Compound	Symmetry	System	Theory	Mean nearest-neighbour (NN) spacing [angstrom]	Smallest first-neighbour distance of lead [angstrom]	Maximum distance from Pb to its first-shell neighbors [angstrom]
monoclinic PbS$_2$O$_5$	No. 14	+3% biaxial strain in the (001) plane, other dimensions held	DFT (PBEsol)	1.651	2.478	3.306